First-principles data

formula; space group; case; functional; remark; result
F-43m 3C-SiC with 1.56% Sn occupancy of the C site (7.6×10²⁰ cm⁻³); -; neutral dopants on a regular lattice, r2SCAN cell of the dopant-free crystal, SOC off; r2SCAN meta-GGA; not checked against measurements; "calculated mean energy of the lowest impurity band in the gap (above the valence band edge) 0.67 eV; calculated bottom of the lowest impurity band in the gap (above the valence band edge) 0.48 eV; calculated top of the lowest impurity band in the gap (above the valence band edge) 1.16 eV; filling of the lowest impurity band in the gap 100 %; share on Sn of the lowest impurity band in the gap 34 %; share on Sn's neighbors of the lowest impurity band in the gap 21 %"
a-In-Zn-O (cation ratio In:Zn = 1:1); -; Zn atom (bonded to 4 O at 1.95 to 2.05 Å), defect-free quenched configuration #2; r2SCAN meta-GGA; "such values missed their lab check; a learned potential made the glass"; "QCC C_Q for Zn-67 26.6 MHz; EFG asymmetry parameter η 0.47"
CH2CHCH2* → CH2CCH2* + H* on Ir(111); -; -; r2SCAN+rVV10//rev-vdW-DF2; not checked against measurements; reaction energy with each species adsorbed separately -0.11 eV
Si(001)/SiO2/Hf0.5Zr0.5O2 stack; -; mean line of the regular Zr atoms inside the amorphous Hf0.5Zr0.5O2 in a stack; HSE06 ΔSCF; one small model of the interface; difference of the Zr 3d binding energy from that of gaseous ZrF4 (the solid's counted from the valence band maximum of Si, and the gas's from the vacuum level) -8.63 eV
RuCp2 adsorbed on bare NiAl(110); -; coverage 1.08 per nm², intact; vdW-DF2; the same calculation in r2SCAN+rVV10 missed its lab check; adsorbate binding energy Eb (more negative = stronger binding) -0.52 eV
Rh(C2H5)(PF3)2* dissociation into Rh(PF3)2* and C2H5* on Rh(111); -; -; harmonic transition-state theory on r2SCAN+rVV10//rev-vdW-DF2; "the same calculation in rev-vdW-DF2 missed its lab check on barriers; the slab's lower magnetic state isn't used"; "log10 k_fwd (s⁻¹) at 200 °C 8.5; log10 k_fwd (s⁻¹) at 300 °C 9.3; log10 k_fwd (s⁻¹) at 400 °C 9.8; common logarithm of the rate constant of the back reaction in s⁻¹ per site, at 300 °C and unit coverages 10.4"
hexagonal gallium nitride; -; Fe_i center, charge +1, spin 3/2, about C3v symmetry, nucleus: Ga with 4 N at 1.94 to 1.95 Å, 4.04 Å from the atom with the most spin, mean of 3 alike; r2SCAN on HSE06 geometries; "the isotropic part lacks core polarization; in a test radical the isotropic part was over 25% off the all-electron value"; "isotropic hyperfine parameter a(⁶⁹Ga) 38.0 MHz; anisotropic part (A∥ − a_iso)/2 of the ⁶⁹Ga hyperfine interaction 1.71 MHz"
aluminum nitride; P63mc; B4 phase, fixed isotropic pressure 4 GPa, tensile axis [0001], all other stresses relaxed, hydrostatic state as the reference for stress and strain; HSE06 on r2SCAN geometries; not checked against measurements; tensile σ_ideal (estimated at r2SCAN ε_peak) 47.4 GPa
hydroxylated monoclinic ZrO2(-111) facet bearing 4.5 bridging OH groups per square nanometer; -; "reaction O-H* + HfCl4 → O-HfCl3* + HCl at a full inhibitor layer of butanal (bound by butanal + H* → C4H9O*; 3.0 per nm²), less one molecule per cell,, 1.33 nm² slab cell, gas phase at 10 Pa"; transition-state theory on optB88-vdW//r2SCAN+rVV10; "not checked against measurements; from a constrained structure, not a true saddle; the true top may be higher; with estimated vibrations"; "Arrhenius activation energy of the surface reaction starting from the adsorbed state at 250 °C 0.50 eV; log10(k/s⁻¹) from the adsorbed state at 250 °C 8.3; log10 of the probability of reaction per gas-surface collision at 250 °C 0.0"
isolated slab with 2 metal-atom layers built from bulk P42/nmc HfO2 in the (110) orientation; -; indices for (a, b, c) = (3.6, 3.6, 5.2) Å, 2 H2O(ads) per 26 Å² on each side; LDA on r2SCAN+rVV10 geometries; not checked against measurements; "ΔE vs. bulk m-phase (P21/c) and free H2O at 0 K -414.6 meV per cation; bulk energy of the parent phase with respect to monoclinic P21/c bulk 114.6 meV per cation"
3L-MoSe2 in the AbA-BcB-AbA configuration; -; stacking written from the bottom layer up, anion sites capitalized, field D/ε0 applied normal to the layers, positive toward the top, no relaxation in the field; r2SCAN+rVV10; not checked against measurements; calculated bandgap (applied E-field = 2 V/nm) 1.013 eV
zirconium monosilicide; Cmcm; zirconium antisite on the silicon site paired with silicon interstitial, lowest-energy structure identified; r2SCAN + dilute-defect thermodynamics; not checked against measurements; "apparent defect formation energy at 300 °C, stoichiometric composition 8.18 eV; effective formation energy at 300 °C with 0.2 at.% excess Si 9.83 eV; effective formation energy at 300 °C with 0.2 at.% excess Zr 5.91 eV"
the reactant complex of the gas-phase ligand exchange AlH(CH3)2 + AlCl3 → AlH(CH3)Cl + Al(CH3)Cl2; -; singlet; r2SCAN-D4//ωB97X-D3(BJ); not checked against measurements; ΔH_298 with respect to the isolated reactants -153.3 kJ mol⁻¹
clean (110) surface of RuAl; -; O atom (bonded to H and Si, and to Ru of the surface) of intact adsorbed SiMe3(OH), surface coverage 1.00 nm⁻²; PBEsol ΔSCF on r2SCAN+rVV10 geometries; not checked against measurements; core-level O 1s binding-energy shift (relative to O bonded to H and Si in gaseous SiMe3(OH), after adding the adsorbate-free surface's work function) -0.68 eV
chlorine-on-oxygen substitutional defect in InGaZnO4 (amorphous, 3 K/ps cooling); -; on O site, pre-defect bond distances to Ga/In/In = 1.84/2.06/2.12 Å; HSE06 hybrid DFT; "a learned potential made the glass; not checked against measurements; one site in one model; the ion has left its site, so it's more like an interstitial near a neutral vacancy; includes a lasting rearrangement of the glass"; trap depth Ec − Et (1-/1+) -0.68 eV
the gas-phase dissociation AlH2(SH) → AlH2 + SH; -; -; PBE0-D3(BJ)//ωB97X-D3(BJ); not checked against measurements; BDE at 0 K 4.01 eV
diamond cubic Si; Fd-3m; S on Si's site next to interstitial N, net spin 0 μB at charge +1 and 1 μB at charge 0; HSE06 hybrid DFT; "depends on the cell's size; such energies were too low in their lab check"; "vertical photoionization energy for electron emission from charge state 0 0.06 eV; vertical emission energy for recombination of a valence band hole with the defect in charge state 0 1.08 eV; Franck-Condon photoionization energy for hole release from charge +1 1.13 eV"
gas-phase reaction Zr(MeCp)2Me(OMe) + NH3 → Zr(MeCp)2(NH2)(OMe) + CH4; -; -; transition-state theory on r2SCAN-D4//PBE0-D3(BJ); "not checked against measurements; the barrier from the reactants' complex may be much higher"; "log10 of the pseudo-first-order rate constant in s⁻¹ at 100 Pa of co-reactant and 200 °C -6.8; log10 of the pseudo-first-order rate constant in s⁻¹ at 100 Pa of co-reactant and 300 °C -5.2; log10 of the pseudo-first-order rate constant in s⁻¹ at 100 Pa of co-reactant and 400 °C -4.1"
clean Si(001)-(2×1); -; "reaction PH3(g) → PH2* + H* (dissociative adsorption; PH2 goes to the Si atom and H to the Ge atom) at neighbouring atoms of two dimers in one row (bare Si and bare Ge), 2.36 nm² supercell"; RPBE//r2SCAN+rVV10; "not checked against measurements; a state with two lone dangling bonds may have a lower, spin-polarized form"; overall reaction energy, from the separated reactants to the product -0.94 eV
protonolysis reaction TaF5(g) + HCOOH(g) → Ta(HCOO)F4(g) + HF(g); -; -; ωB97X-D3(BJ); -; "activation entropy at 298 K and 1 bar relative to the separated reactants on the singlet surface -178.0 J/(mol K); ZPE contribution to ΔH‡ relative to the separated reactants on the singlet surface 2.1 kJ mol⁻¹"
wurtzite AlN with Sc on 29.2% of the cation sites; -; stress-free, one quasi-random Al34Sc14N48 cell, uniform polarization reversal through the layered hexagonal structure; r2SCAN+rVV10; -; "volume per cation site (TS) 21.67 Å³; (c/a)_TS 1.293; calculated VBM–CBM gap (at the transition state) 2.08 eV"
amorphous In-Ga-Zn oxide (In:Ga:Zn = 2:1:1); -; In atom (bonded to 6 O at 2.09 to 2.33 Å), defect-free, quenched sample 5; r2SCAN meta-GGA; "such values missed their lab check, which had only other elements; a learned potential made the glass"; "¹¹⁵In NQCC (C_Q) -242 MHz; EFG asymmetry parameter η 0.88"
(benzene)(1,3-cyclohexadiene)ruthenium adsorbed on dried amorphous SiO2, with strained, exposed Si and 1.4 free OH per nm²; -; molecularly adsorbed at 0.69 per nm²; r2SCAN+rVV10; "this method missed its lab check; one small patch, and a learned potential made the glass; the surface is metastable, as it has a lower form"; adsorbate binding energy Eb (more negative = stronger binding) -1.09 eV
electron-impact ion-pair formation from gas-phase ICl2 giving ICl⁺ and Cl⁻; -; -; ωB97M-V//ωB97X-D3(BJ); not checked against measurements; 0 K thermochemical limit for the reaction 7.19 eV
a-In-Ga-O (cation ratio In:Ga = 1:1); -; "O atom (bonded to 2 In and 1 Ga; 3.42 Å from the defect) at interstitial H (charge -1; as a hydroxyl; nearest metals In at 2.6 Å, In at 2.7 Å, Ga at 2.8 Å, In at 2.8 Å and In at 3.0 Å)"; r2SCAN meta-GGA; "not checked against measurements; a learned potential made the glass; the structure isn't a minimum in HSE06; metals trap two of the electrons, and in HSE06 such forms are almost never as stable as charge +1; includes a lasting rearrangement of the glass; without the cell's charged background, about 0.2 eV higher per unit of positive charge; with the core hole its sign may differ"; "initial-state chemical shift of the O 1s binding energy from its mean in the defect-free film 0.00 eV; initial-state oxygen 1s core-electron binding energy minus that of the same atom without the defect 0.16 eV"
copper; Fm-3m; C_i–S_Cu defect pair, cell with 108 lattice sites, defect–defect distance 4.03 Å, 1 bridging host atom, C 6-fold coordinated to Cu; RPBE on rescaled r2SCAN geometries; "not checked against measurements; may not be converged with the k-mesh"; Eb (positive if bound) -0.012 eV
the reaction CH2NH* → CH2* + NH* on Sc/Si-terminated ScSi(010) (axes c < a < b); -; -; r2SCAN+rVV10//rev-vdW-DF2; "the same calculation in rev-vdW-DF2 missed its lab check; the program warned about an electronic state"; "intrinsic activation energy of the surface step, from the adsorbed reactant 1.58 eV; apparent activation energy relative to the gas-phase reactant -0.30 eV"
additional lanthanum atom in an a-C:H matrix with 36 atomic percent hydrogen; -; in the +1 charge state, mean over the most stable site of each cell; r2SCAN meta-GGA; "this method missed its lab check; the glass is a bond-switching model"; minimum interatomic distance to La 2.28 angstrom
amorphous indium gallium zinc oxide with an atomic ratio of In:Ga:Zn = 1:3:6; -; "O atom (bonded to 1 Ga and 2 Zn; 2.88 Å from the defect) at an O vacancy holding one H (charge +1; as H on metal; the missing O was bonded to 1 In and 2 Zn; nearest metals Zn at 1.9 Å, In at 2.1 Å, Zn at 2.4 Å, Zn at 3.0 Å and Zn at 3.0 Å)"; r2SCAN meta-GGA; "such values missed their lab check; a learned potential made the glass; the sign means little, as η is near 1"; "¹⁷O quadrupole coupling C_Q (eQV_zz/h) 1.98 MHz; EFG asymmetry parameter η 0.93"
gaseous BuPO3H2; -; name: butylphosphonic acid; binary-encounter-Bethe (BEB) theory on Hartree-Fock orbitals with an ωB97M-V threshold; not checked against measurements; "total EI cross section (100 eV) 17.0 Å²; total EI cross section (200 eV) 14.1 Å²; total EI cross section (500 eV) 8.50 Å²; total EI cross section (1000 eV) 5.22 Å²"
P42/nmc tetragonal ZrO2, Ga on 6.25% of cation sites, compensating O vacancies on 1.56% of O sites; -; coherent with the (111) plane of the polar phase at +2% biaxial strain, in its own most stable orientation, one SQS supercell (Zr30Ga2O63); r2SCAN+rVV10; the tetragonal cell is distorted, and is tetragonal only on average; "average Bader charge per Ga atom 1.98 e; average Bader charge per Zr atom 2.69 e; average Bader charge per O atom -1.34 e"
diffusion of the Ti self-interstitial along the (011) twin boundary in C54 TiSi2; -; axes ordered a < b < c; RPBE; not checked against measurements; segregation energy of the defect from the TiSi2 lattice interior (negative = trapped at the boundary) -1.59 eV